Calculated properties

[HSE06] SrTa2Si4O14 (Pc): calculated band gap = 5.73 eV
[HSE06] LaNiO2(AsO4) (P21/m): calculated band gap = 2.54 eV
[HSE06] Ba16GeO17 (P21/m): calculated band gap = 1.45 eV
[HSE06] Mg19BeSe19S (R3m): calculated band gap = 0.74 eV